| compound | space group | system | theory | result |
|---|---|---|---|---|
| MnP-type NiSi | Pnma | +2.4% biaxial strain in the (100) plane, other dimensions held | DFT-PBE | avg. NN distance rNN 2.310 Å; shortest Si–neighbor distance in the first coordination shell 2.310 Å; longest Si bond length in the first coordination shell 2.731 Å |
| IrPdGe (iridium palladium germanide) | P6₃/mmc, no. 194 | on the lattice of IrNiGe | DFT-PBEsol | avg. NN distance rNN 2.449 Å; avg. NN distance at the Pd site (3 neighbors) 2.326 Å |
| ordered MoS₁.₅Te₀.₅ | P3m1, no. 156 | +1% uniaxial strain along [11-20], other dimensions held | rVV10 | avg. NN distance rNN 2.497 Å; shortest Mo–neighbor distance in the first coordination shell 2.437 Å; longest Mo bond length in the first coordination shell 2.745 Å |
| BaNi2As2 | I4/mmm | on the lattice of BaMo2As2 | DFT-PBE | avg. NN distance rNN 2.633 Å; avg. NN distance at the Ni site (8 neighbors) 2.586 Å |
| intermetallic ScZrRu₃Ni₃ | P4̄m2, no. 115 | +1.6% uniaxial strain along [110], other dimensions held | DFT-PBEsol | avg. NN distance rNN 2.661 Å; shortest Zr–neighbor distance in the first coordination shell 2.699 Å; longest Zr bond length in the first coordination shell 2.760 Å |
| SnS | - | sheet | DFT-PBE | avg. NN distance rNN 2.729 Å; vertical distance between the top and bottom atoms 2.423 Å; unit cell dimension a 4.891 Å; avg. NN distance at the S site (4 neighbors) 2.729 Å |
| intermetallic Fe₄Co | Fmmm, no. 69 | +4.5% shear strain between [100] and [010] | DFT-PBEsol | avg. NN distance rNN 2.369 Å; shortest Fe–neighbor distance in the first coordination shell 2.369 Å; longest Fe bond length in the first coordination shell 2.472 Å |
| Sr₃TiRuO₇ (strontium titanium ruthenium oxide) | I4mm, no. 107 | on the lattice of Sr3HfRuO7 | DFT-PBE | avg. NN distance rNN 2.171 Å; avg. NN distance at the Ti site (6 neighbors) 2.011 Å |
| ordered Hf₀.₂₅Zr₀.₇₅O₂ | Amm2, no. 38 | +3% biaxial strain in the (001) plane, other dimensions held | DFT-PBEsol | avg. NN distance rNN 2.095 Å; shortest O–neighbor distance in the first coordination shell 2.084 Å; longest O bond length in the first coordination shell 2.685 Å |
| B2 ZnTi | - | +1.6% biaxial strain in the (001) plane, other dimensions held | DFT-PBEsol | avg. NN distance rNN 2.713 Å; shortest Zn–neighbor distance in the first coordination shell 2.713 Å; longest Zn bond length in the first coordination shell 2.713 Å |
| MoWS₂Se₂ | Cm, no. 8 | +3.6% shear strain between [010] and [001] | PBE+D3(BJ) | avg. NN distance rNN 2.434 Å; shortest S–neighbor distance in the first coordination shell 2.393 Å; longest S bond length in the first coordination shell 2.422 Å |
| CsRbTiCl₆ (cesium rubidium titanium chloride) | F4̄3m, no. 216 | on the lattice of CsRbZrCl6 | DFT-PBE | avg. NN distance rNN 2.677 Å; avg. NN distance at the Ti site (6 neighbors) 2.368 Å |
| PtSe₂ (platinum selenide) | - | atomically thin sheet, on the lattice of ZrSe2 | DFT-PBEsol | avg. NN distance rNN 2.507 Å; vertical distance between the top and bottom atoms 2.544 Å; avg. NN distance at the Pt site (6 neighbors) 2.507 Å |
| LiLa2RuO6 | P21/c | -2.25% biaxial strain in the (010) plane, other dimensions held | DFT-PBE | avg. NN distance rNN 2.050 Å; shortest Ru–neighbor distance in the first coordination shell 1.948 Å; longest Ru bond length in the first coordination shell 1.969 Å |
| LaYSi₂O₇ | C2, no. 5 | on the lattice of YLuSi2O7 | DFT-PBEsol | avg. NN distance rNN 1.728 Å; avg. NN distance at the La site (6 neighbors) 2.360 Å |
| ideal beta-cristobalite GeO₂ | - | on the lattice of TiO2 | DFT-PBEsol | avg. NN distance rNN 1.807 Å; avg. NN distance at the Ge site (4 neighbors) 1.807 Å |